Computed values

Formula  Symmetry  Case  Theory  Remark  Result  experiment
filled skutterudite YFe4P12  -  -  r²SCAN  -  highest zone-centre vibrational wavenumber excluding the longitudinal-optical (LO) shift 419 cm-1; lowest optical phonon frequency 101 cm-1; Y vibrational wavenumber (in phase with its own images) 112.2 cm-1  -
cubic KTaO3  -  -  HSE06  -  calculated bandgap energy 3.6 eV  band gap 3.5 eV (perovskite)
Mg3Ga2P4  C2/c, #15  -  r2SCAN+rVV10  -  calculated density 3.11 g/cc; signed distance to the hull of all other phases (positive above) 130 meV per atom; crystal binding energy relative to isolated atoms 3.40 eV atom⁻¹  -
La2NiP2  P63/mmc  (11-28) surface, no spin  r²SCAN  -  E_vac − E_F 3.1 eV  -
Hg8In  C2/m, #12  (011) slab  r2SCAN+rVV10  perhaps lowered by a distortion  surface energy γ 0.5 J/m^2  -
Ta4GaSi  P4/mcc, #124  -  r²SCAN  -  ω_p,mid/ω_p,max (principal values) 0.57; flat-surface absorptance averaged over the solar spectrum 45 %; daylight transmittance at a film thickness of 10 nm 19 %; negative of the ratio of the real to the imaginary part of the permittivity at 633 nm 0.00; 633 nm reflectivity 53 %; polarization-dependent reflectance difference (633 nm) 6 points  -
CuIn2AsTe2  Cc, #9  -  r2SCAN+rVV10  -  calculated density 5.88 g/cc; signed distance to the hull of all other phases (positive above) 15 meV per atom; crystal binding energy relative to isolated atoms 3.24 eV atom⁻¹  -
Mo3MnB4  Pm  -  r²SCAN  -  formation energy -0.5 eV atom⁻¹  -
BaInSn  P3m1, #156  -  r²SCAN  -  bulk modulus 35 GPa  -
MnCu8  I4/mmm  -  r²SCAN  -  calculated density 8.80 g/cc; signed distance to the hull of all other phases (positive above) 20 meV per atom; crystal binding energy relative to isolated atoms 3.82 eV atom⁻¹; density of states at the Fermi level 0.37 per eV per atom  -
AlB2-type TiB2  P6/mmm, #191  -  r2SCAN, with independent particles  -  imaginary part of the film's refractive index at 193 nm 1.90; 193 nm refractive index (RI) of the film 1.99  -
SrPd  Cmcm, #63  -  phonons alone in r2SCAN, at 300 K  -  r2SCAN electron mean free path at room temperature, including any spin-orbit correction 30.2 nm; r2SCAN electron-phonon resistivity at room temperature, SOC-corrected where applicable 26.97 μΩ-cm  -